Computed values

Crystal & Space group & System & Method & Remark & Result \\
\hline
gas-phase abstraction SiH(N(CH3)2)3 + CH3 → SiH(N(CH2)(CH3))(N(CH3)2)2 + CH4 & - & - & ωB97X-D3(BJ) & - & d(C–H) of the new bond in the second product 1.10 Å; C-H Mayer BO (bond formed, product 2) 1.00; q(C) (Hirshfeld, second product) -0.17 e \\
a-GeS2 & - & reaction Ge-S + NH3 → Ge-NH2 + H-S of one molecule with one Ge-S bond, at one 2.21 Å bond picked as typical, with the attacked Ge bonded to 4 S, and the leaving S to 2 Ge at an angle of 99° to the bond & PBE0-D3(BJ) on r2SCAN+rVV10 geometries & the same calculation in r2SCAN+rVV10 missed its lab check on reaction energies; a learned potential made the glass & ΔEr with respect to the isolated gas molecule and the empty glass host (exothermic if < 0) 0.48 eV \\
cubic gallium arsenide & - & Fe interstitial (Fe_i), charge +2, spin 2, about C3v symmetry, nucleus: As with 4 Ga at 2.51 to 2.52 Å and 1 Fe at 2.61 Å, 2.61 Å from the atom with the most spin & hybrid DFT (HSE06) & the isotropic part lacks core polarization; in a test radical the isotropic part was over 25% off the all-electron value & A_iso(⁷⁵As) 6.41 MHz; b(⁷⁵As) (anisotropic hf term, A∥ = a + 2b) -2.90 MHz \\
gaseous MnCp(CO)2(CNMe)⁺ & - & doublet, cation of: dicarbonyl(cyclopentadienyl)(methyl isocyanide)manganese & ωB97X-D3(BJ) & - & Hirshfeld atomic charge of Mn 0.12 e; Cp ligand charge (Hirshfeld) 0.32 e; Hirshfeld fragment charge of each CO ligand 0.12 e; net Hirshfeld charge of the methyl isocyanide ligand 0.34 e; Hirshfeld atomic spin population of manganese 0.94; Cp spin population (Hirshfeld) 0.01 \\
bixbyite In2O3 & Ia-3 & C on O's site next to W on In's site, charge +1, on the In site with 6 O at 2.13 to 2.23 Å, atom: W with 1 C at 1.82 Å and 5 O at 1.94 to 2.39 Å, part of the defect & r2SCAN ΔSCF & such values missed their lab check, which had only other elements & W 4f BE shift referenced to the tungsten-on-indium defect with charge +3 -2.60 eV; initial-state W 4f binding-energy shift with respect to the W_In defect with charge +3 -2.47 eV; final-state screening term in ΔEB(W 4f) relative to W_In(q = +3) -0.13 eV \\
non-crystalline In-Zn oxide of metal composition In:Zn = 2:1 & - & O atom (bonded to 4 In; 3.27 Å from the defect) at an O vacancy (charge 0; the missing O was bonded to 4 In; nearest metals In at 2.0 Å, In at 2.0 Å, In at 2.5 Å, In at 2.6 Å and In at 3.3 Å) & HSE06 on r2SCAN geometries & such values missed their lab check; a learned potential made the glass; it may ionize in a larger cell; includes a lasting rearrangement of the glass & ¹⁷O quadrupolar coupling constant C_Q 2.34 MHz \\
SiMe4 adsorbed on a free monolayer of WS2 & - & coverage 0.72 per nm², intact & HSE06-D3//r2SCAN+rVV10 & not checked against measurements & ΔE_ads (negative means binding) -0.56 eV \\
regular Si atom (as a self-trapping site) near the interface of amorphous HfO2 on amorphous SiO2 & - & 2.9 Å into the amorphous SiO2 from interface 1, at a site bonded to 4 O & HISS & one site in one model; a nearby site is lower; not converged with the cell's size; the same calculation in HSE06 missed its lab check & effective Hubbard correlation energy U of the defect at charge -1 -0.49 eV \\
monoclinic zirconia & P2_1/c & Sc–vacancy defect pair (Sc_Zr–Vac_O), charge 0, spin 1/2, on the O site with 3 Zr at a mean 2.09 Å, about C1 symmetry, nucleus: O with 4 Zr at 2.11 to 2.28 Å, 4.97 Å from the atom with the most spin & hybrid DFT (HSE06) & the sign means little, as η is near 1 & CQ(¹⁷O) -0.69 MHz; EFG asymmetry parameter η 0.93 \\
near-interface H_i at the GaN(0001)/HfO2 interface & - & 2.5 Å into the GaN from interface 1, the Ga face, (0001), of GaN against HfO2, bonded to 1 N at charge +1, bonded to 3 Ga at charge -1 & hybrid DFT (HSE06) & one site in one model & net spin moment, q = +1 0.00 μ_B; length of the shortest bond formed by the H atom, with N, charge state +1 1.029 Å; intrinsic atomic orbital (IAO) partial charge of H in charge state +1 0.30 e \\
amorphous InGaZnO_x (In/Ga/Zn molar ratio 3/1/2) & - & O atom (bonded to 3 In and 1 Ga; 3.95 Å from the defect) at an O vacancy with one H 4.0 Å away (charge -1; as H on metal; the missing O was bonded to 2 In and 2 Zn; the metals nearest to the vacant site are In at 1.3 Å, In at 1.7 Å, In at 2.8 Å, Zn at 3.8 Å and Ga at 3.8 Å) & DFT (r2SCAN) & not checked against measurements; a learned potential made the glass; metals trap two of the electrons, and in HSE06 such forms are almost never as stable as charge +1; without the cell's charged background, about 0.2 eV higher per unit of positive charge; with the core hole its sign may differ & initial-state O 1s core-level binding energy shift relative to the O average in the defect-free film 0.22 eV; O 1s binding energy shift without final-state effects, relative to the same atom in the absence of the defect 0.04 eV \\
alpha-Al2O3 & R-3c & F on O's site next to N on O's site, charge -1, spin 1/2, about C1 symmetry, nucleus: Al with 5 O at 1.87 to 2.11 Å, with the most spin & r2SCAN on HSE06 geometries & this charge is never the stable one; the isotropic part lacks core polarization & isotropic ²⁷Al HFCC 1545 MHz; b(²⁷Al) = (A∥ − A_iso)/2 34.4 MHz \\
4H-silicon carbide & P6_3mc & F–vacancy defect pair (F_C–Vac_C), on the quasi-cubic site of C and the quasi-cubic site of C, net spin 0 μB at charge +3 and 1 μB at charge +2, in a metastable form at charge +3 & DFT (r2SCAN) & such barriers missed their lab check, and real ones can be far lower & Marcus activation energy for electron capture by the defect in charge state +3 1.21 eV; classical hole capture barrier at charge +2 from the configuration coordinate diagram 0.00 eV; ΔEb for h⁺ capture (Marcus), initial charge state +2 0.00 eV \\
non-crystalline In-Ga oxide of metal composition In:Ga = 3:1 & - & O atom (bonded to 2 In and 1 Ga; to 3 In and 1 Ga without the defect; 2.11 Å from the defect) at interstitial H (charge +1; as a hydroxyl; nearest metals Ga at 2.5 Å, In at 2.5 Å, In at 2.6 Å, In at 2.6 Å and In at 3.1 Å) & DFT (r2SCAN) & such values missed their lab check; a learned potential made the glass & ¹⁷O quadrupolar coupling constant C_Q 3.63 MHz; EFG asymmetry parameter η 0.53 \\
molybdenum mononitride & Pnma & Na solute, rich limits set by the pure elements or spontaneous vacancies, ignoring other compounds & optB86b-vdW on r2SCAN geometries & not checked against measurements; the perfect host can distort, which makes this less sure; this route is in doubt & equilibrium interstitial diffusion activation energy Q in the Mo-rich limit, measured from its lowest-energy site 9.13 eV; equilibrium interstitial diffusion activation energy Q in the N-rich limit, measured from its lowest-energy site 10.21 eV \\
zinc-blende SiGe & F-43m & vacancy of Si next to interstitial H, an ordered alloy, net spin 0 μB at charge +1 and 1 μB at charge 0 & DFT (r2SCAN) & the carrier changes its orbital on the way; one charge would lose its carrier to a band; such barriers missed their lab check, and real ones can be far lower & Marcus activation energy for electron capture by the defect in charge state +1 1.92 eV; classical hole capture barrier at charge 0 from the configuration coordinate diagram 0.04 eV; ΔEb for h⁺ capture (Marcus), initial charge state 0 0.03 eV \\
Al3Ir intermetallic & P6_3/mmc & freestanding 0.77-nm-thick (0001)-oriented thin film, 6 atomic layers, both faces Al-terminated and cut 1.32 Å above the next Al/Ir layer & DFT (r2SCAN) & magnetic here, unlike the bulk, perhaps spuriously & geometry-optimised interlayer separation (layers 1 and 2 from the top) 1.154 Å; geometry-optimised interlayer separation (layers 2 and 3 from the top) 1.415 Å; geometry-optimised interlayer separation (layers 3 and 4 from the top) 1.180 Å \\
quartz-type germanium dioxide & - & F–F defect pair (F_O–F_O), charge +1, spin 1/2, about C1 symmetry, nucleus: O with 2 Ge at 1.73 to 1.74 Å, 1.73 Å from the atom with the most spin & r2SCAN on HSE06 geometries & this charge is never the stable one; in a test radical the isotropic part was over 25% off the all-electron value & ¹⁷O A_iso -135 MHz; ¹⁷O dipolar hyperfine coupling T (A∥ = a_iso + 2T) -10.4 MHz \\
water-solvated [ScF2(OH)(H2O)3] complex & - & distorted octahedral, singlet & B3LYP-D4/C-PCM with no outer waters & - & bond length r(O-H) at the H bearing the most positive charge 0.971 Å; vibrational ZPE 227.4 kJ mol⁻¹; CN(Sc) 6 \\
gas-phase dissociative electron attachment e⁻ + BCpMe2 → BCpMe + CH3⁻ & - & - & PBE0-D3(BJ)//ωB97X-D3(BJ) & not checked against measurements & thermodynamic threshold energy at 0 K 3.92 eV \\
CH2OH adsorbed on Mo(110) precovered with 1.1 PhMe per nm² & - & 1.75 nm² cell & RPBE//rev-vdW-DF2 & the same calculation in rev-vdW-DF2 missed its lab check on clean surfaces; the clean surface's cell may differ in width & change in E_ads with respect to the pristine surface (positive = less strongly bound) 0.32 eV \\
Ru-doped Σ13 (320)[001] symmetric tilt GB in fcc Cu & - & substituting for Cu, 1.45 solute atoms per nm² & LDA + Landauer transport & the same calculation in r2SCAN missed its lab check on pure metals' clean boundaries; what a magnetic solute adds depends strongly on the functional; the functionals differ on the solute's moment; may not be converged; its magnetic state is unsure & RA of the spin-up channel alone 0.587 fΩ m²; spin-resolved specific resistance (spin down) 0.587 fΩ m² \\
aminated monoclinic HfO2(001), with 3.8 bridging NH2 and 3.8 bridging OH per nm² & - & surface Hf atom (bonded to 5 O and N, and to Cl of the adsorbate; 1.2 Å below the adsorbate-free surface's top heavy atom) beside reacted Cl2 (split into Cl (on Hf) and Cl (on N)), coverage 0.95 per nm² & r2SCAN+rVV10 & the surface is metastable, as it has a lower form; other products may be lower & minimum bond distance r_min(Hf–O) 2.04 Å; longest Hf–O bond 2.23 Å; d(Hf–N) 2.26 Å; surface–adsorbate Hf–Cl bond length 2.57 Å \\
bare Pd(111) & - & C atom (bonded to O and 2 C, and to Pd of the surface; C-O 1.32 Å, C-C 1.46 to 1.51 Å, C-surface Pd 2.19 Å) of intact adsorbed acetylacetone (enol), coverage 0.95 per nm² & r2SCAN+rVV10 & - & vertical distance above the highest heavy atom of the adsorbate-free surface 2.1 Å \\